## C4H6 (space group C2/m), -2.25% (001) biaxial strain
rVV10 results
remark: doubtful
hole conductivity effective mass (directional harmonic mean): 1.215 m₀

## CsClF2 (space group P63/mmc)
BLYP results
remark: doubtful
hole conductivity effective mass (directional harmonic mean): 5.069 m₀

## BeTiIrAl (space group F-43m)
DFT (PBEsol) results
hole conductivity effective mass (directional harmonic mean): 0.620 m₀
G_H: 75.01 GPa
VRH Young's modulus: 198.9 GPa
elastic tensor component C11: 229.8 GPa
elastic tensor component C12: 170.5 GPa

## Mo1 O6 Pb3 (space group C2/m), (001) biaxial strain, ε_∥ = -3%, ε_⊥ = 0
DFT (PBEsol) results
hole conductivity effective mass (directional harmonic mean): 0.504 m₀
median optical transition energy: 3.765 eV
strain energy: 19.75 meV per atom
mean in-plane normal stress in the tension-positive convention: -6.967 GPa

## In2Sc3AlN6 (space group Pm)
DFT-LDA results
hole conductivity effective mass (directional harmonic mean): 0.431 m₀

## MnC4N6 (manganese dicyanamide) (space group P42/mnm)
DFT (PBEsol) results
remark: not the ground state; doubtful
hole conductivity effective mass (directional harmonic mean): 5.964 m₀

## C10H24Cu2N4O8 (space group P-1)
r²SCAN+D3(BJ) results
remark: not the ground state; doubtful
hole conductivity effective mass (directional harmonic mean): 3.448 m₀

## Al5 As1 Ga1 N5 (space group P1)
r²SCAN+D4+SOC results
hole conductivity effective mass (directional harmonic mean): 0.758 m₀

## TiGeO4 (space group I-4), +0.75% biaxial strain in the (001) plane
DFT (r2SCAN) results
remark: doubtful
hole conductivity effective mass (directional harmonic mean): 3.305 m₀

## C12H4N2O2 (space group P-1)
r²SCAN+D3(BJ) results
remark: doubtful: the gap is so narrow that the bands may be inverted
hole conductivity effective mass (directional harmonic mean): 3.139 m₀

## Ni1 Pt2 Si3 Ti3 (space group P3m1)
LAK results
hole conductivity effective mass (directional harmonic mean): 2.110 m₀

## Pb2Cd2SSe3 (space group P3m1)
DFT (r2SCAN) results
hole conductivity effective mass (directional harmonic mean): 0.577 m₀